Computed values

Ba3TiS4F2 in P-1
functional: r2SCAN meta-GGA
net magnetization: 0.00 μB/atom

RhBO3 in P6_3/m
functional: r2SCAN meta-GGA
net magnetization: 0.00 μB/atom

CsPdTlP2 in Cmcm
functional: r2SCAN+rVV10
net magnetization: 0.00 μB/atom

TaO(PO4) in P41
functional: r2SCAN meta-GGA
net magnetization: 0.00 μB/atom

CuCd2I5 in Cmcm
functional: r2SCAN+rVV10
net magnetization: 0.00 μB/atom

NaGaI3Cl in P2_1/c
functional: DFT (PBEsol)
net magnetization: 0.00 μB/atom

CaSiH in Cmcm
functional: r2SCAN+rVV10
net magnetization: 0.00 μB/atom

strontium pyroborate in C2/c
functional: r2SCAN meta-GGA
net magnetization: 0.00 μB/atom

beta-zirconium nitride chloride
functional: vdW-DF-cx
net magnetization: 0.00 μB/atom

ScRh2Pb in I4/mmm
functional: r2SCAN meta-GGA
net magnetization: 0.00 μB/atom

LaCd3 in Fm-3m
functional: r2SCAN meta-GGA
net magnetization: 0.00 μB/atom

HgCd3Te2Se2 in C2/m
functional: r2SCAN meta-GGA
net magnetization: 0.00 μB/atom

TlLuS2 in R-3m
functional: r2SCAN+rVV10
net magnetization: 0.00 μB/atom

Sc2SeS2 in C2/m
functional: HSE06 hybrid DFT
net magnetization: 0.00 μB/atom

Li2RuP2 in P4/mbm
functional: r2SCAN meta-GGA
remark: the magnetic order is undecided
net magnetization: 0.00 μB/atom

ScRuP in Pnma
functional: r2SCAN meta-GGA
net magnetization: 0.00 μB/atom